Calculated properties

At the DFT-r2SCAN level, nitrogen in an interstitial position (N<sub>i</sub>) in 4H-carborundum (4H polytype, charge +1, on the C site with 4 Si at 1.88 to 1.90 Å, atom: Si with 1 N at 1.77 Å and 3 C at 1.83 to 1.89 Å, 1.8 Å from the defect) shows a net Bader charge on Si in the ground state of 2.81 e and a Si Bader charge variation ΔQ with respect to the perfect lattice of 0.07 e.

At the r2SCAN on r2SCAN+rVV10 geometries level, a surface Si atom (bonded to 3 Co and 2 Si, and to O of the adsorbate; 0.2 Å below the adsorbate-free surface's top heavy atom) beside intact adsorbed CF3COOH on bare CoSi<sub>2</sub>(111) slab whose topmost trilayer is Si–Co–Si (adsorption density 0.91 nm⁻²) (remark: at best metastable, as a reacted form is lower) shows a net Bader charge of the silicon atom in the ground state of 0.99 e and a Bader atomic charge q(Si) in the core-hole final state, hole charge counted of 0.22 e.

At the r2SCAN on r2SCAN+rVV10 geometries level, a surface Si atom (bonded to O and 2 Si, and to F of the adsorbate; 1.5 Å below the adsorbate-free surface's top heavy atom) beside reacted XeF2 (split into Xe (with no bond to the surface) and 2 × F (on Si)) on Si(100)-(2×1) with one OH and one H coadsorbed on each dimer in a non-alternating arrangement along the row (adsorption density 0.85 nm⁻²) (remark: other products may be lower) shows a net Bader charge of the silicon atom in the ground state of 1.52 e and a Bader atomic charge q(Si) in the core-hole final state, hole charge counted of 0.89 e.

At the r2SCAN on r2SCAN+rVV10 geometries level, a Si atom (in C2H6Si; bonded to 2 C, and to 2 O of the surface) of the adsorbed product of the step O-H* + O-SiMe2(NMe2)* → (O)2SiMe2* + HNMe2 (earlier: SiMe2(NMe2)2 binds at O-H and loses NMe2 as HNMe2) on amorphous SiO<sub>2</sub> surface at a coverage of 4.1 OH per nm² (adsorption density 0.69 nm⁻²) (remark: one small patch, and a learned potential made the glass; the surface is metastable, as it has a lower form; the product may have lower forms) shows a net Bader charge of the silicon atom in the ground state of 3.00 e, a Bader atomic charge q(Si) in the core-hole final state, hole charge counted of 2.57 e and a Bader electrons gained by the adsorbate upon core-hole creation (overestimates the charge transfer) of 0.38.

According to DFT-r2SCAN, interstitial C in beta-Si3N4 (space group P63/m) (charge +2, atom: Si with 4 N at 1.70 to 1.96 Å and 1 C at 2.04 Å, 2.0 Å from the defect) has a net Bader charge on Si in the ground state of 3.07 e and a Si Bader charge variation ΔQ with respect to the perfect lattice of -0.01 e.

According to r2SCAN on r2SCAN+rVV10 geometries, a surface Si atom (bonded to 4 Ni and Si, and to Cl of the adsorbate; level with the adsorbate-free surface's top heavy atom; one of 2 alike) beside reacted Si2Cl6 (split into Cl4Si2 (on Ni and Si) and 2 × Cl (on Si)) on clean NiSi(010) surface (indexed in Pnma with b as the shortest axis) (adsorption density 0.89 nm⁻²) (remark: the thin slab distorts; the surface is metastable, as it has a lower form; other products may be lower) has a net Bader charge of the silicon atom in the ground state of 0.77 e, a Bader atomic charge q(Si) in the core-hole final state, hole charge counted of -0.03 e and a max–min spread in initial-state Si 2p3/2 chemical shifts among like atoms of 0.16 eV.

At the r2SCAN on r2SCAN+rVV10 geometries level, a Si atom (bonded to 3 H, and to 2 Ni of the surface) of intact adsorbed SiH3 on clean (110)-oriented NiAl surface (adsorption density 1.08 nm⁻²) shows a net Bader charge of the silicon atom in the ground state of 1.69 e, a Bader atomic charge q(Si) in the core-hole final state, hole charge counted of 0.61 e and a Bader electrons gained by the adsorbate upon core-hole creation (overestimates the charge transfer) of 1.11.

According to r2SCAN on r2SCAN+rVV10 geometries, a surface Si atom (bonded to H, Si and Ge, and to Si of the adsorbate; 0.1 Å above the adsorbate-free surface's top heavy atom) beside reacted SiH2 (inserted into a surface Ge-Si bond) on Si<sub>0.5</sub>Ge<sub>0.5</sub>(100)-(2×1) slab whose dimer atoms each carry one H (adsorption density 0.82 nm⁻²) (remark: one random arrangement of the alloy; other products may be lower) has a net Bader charge of the silicon atom in the ground state of 0.73 e and a Bader atomic charge q(Si) in the core-hole final state, hole charge counted of -0.55 e.

At the r2SCAN on r2SCAN+rVV10 geometries level, a Si atom (in Cl3Si; bonded to 3 Cl, and to O of the surface) of reacted SiCl4 (split into Cl3Si (on Hf and O) and Cl (on Hf)) on bare monoclinic HfO2(-111) (coverage 0.76 per nm²) (remark: other products may be lower) shows a net Bader charge of the silicon atom in the ground state of 2.98 e, a Bader atomic charge q(Si) in the core-hole final state, hole charge counted of 2.62 e and a Bader electrons gained by the adsorbate upon core-hole creation (overestimates the charge transfer) of 0.32.

According to DFT-r2SCAN, Si on Al's site in wurtzite AlN (space group P63mc) (charge -1, atom: Si with 3 N at 1.80 to 1.82 Å and 2 Al at 2.45 Å, part of the defect) has a net Bader charge on Si in the ground state of 1.60 e.

At the r2SCAN on r2SCAN+rVV10 geometries level, a Si atom (in C2H6ClSi; bonded to 2 C and Cl, and to O of the surface) of reacted SiMe2Cl2 (split into C2H6ClSi (on O) and Cl (with no bond to the surface)) on amorphous Al<sub>2</sub>O<sub>3</sub> surface at a coverage of 7.2 OH per nm² (adsorption density 0.90 nm⁻²) (remark: one small patch, and a learned potential made the glass; the surface is metastable, as it has a lower form; other products may be lower) shows a net Bader charge of the silicon atom in the ground state of 2.90 e, a Bader atomic charge q(Si) in the core-hole final state, hole charge counted of 2.25 e and a Bader electrons gained by the adsorbate upon core-hole creation (overestimates the charge transfer) of 0.20.

At the r2SCAN on r2SCAN+rVV10 geometries level, a Si atom (bonded to N and 3 C) of intact adsorbed trimethyl(pyrrolidino)silane on 0.25 ML O(hcp)/Ru(0001)-(2×2) (adsorption density 0.99 nm⁻²) shows a net Bader charge of the silicon atom in the ground state of 2.86 e.